Simulation summary

According to GGA-PBEsol, orthorhombic TiCoNiCu [Pmmm] has a density of electronic states g(E) within roughly 0.2 eV on either side of the Fermi level of 0.243 states/eV per atom, a mean Fermi speed of 2.931 10⁵ m/s, a Hill shear modulus of 102.8 GPa, an aggregate Young's modulus Y (VRH) of 264.7 GPa, a Poisson's ratio (Hill) of 0.287 and an isotropic aggregate VP of 6.435 km s⁻¹.
At the TPSS level, tetragonal HgCoC4N4Se4 [I-4] shows a net magnetic moment μ of 0.2 μ_B/atom.
At the r2SCAN+D3(BJ) level, trigonal WMo2TiSe8 [P3m1] (uniaxial strain ∥ [11-20]: +2.4%) shows a theoretical bandgap energy of 0.0 eV.
According to r²SCAN, rhombohedral PdCo3GeSi3 [R3] has a heat of formation of -0.3 eV per atom.